First-principles data

| crystal | space group | functional | result |
|---|---|---|---|
| SrPb | Cmcm | r2SCAN meta-GGA | shear elastic modulus 19.2 GPa; tensile modulus 48 GPa |
| BeCoF5 | C2/c | r²SCAN+U | E_f -2.70 eV per atom |
| BaIrAl4Si2 | P4/mmm | DFT (PBE) | density 5.30 g cm⁻³; formation energy with respect to competing phases -41 meV per atom; cohesive energy of the solid 4.55 eV per atom; DOS at E_F 0.28 per eV per atom |
| Na2BeGe3 | Pmmn | r²SCAN+rVV10 | E_f -0.09 eV per atom |